Formula & Symmetry & Case & Theory & Remark & E_surf [J m⁻²] & experiment \\
\hline
Fe(0 0 1) surface & Fm-3m, #225 & 5.5 Å film & DFT (PBEsol) & doubtful & 2.98 & Fe (phase not stated): mean surface energy 2.1 J/m² (generally measured just below melting point) \\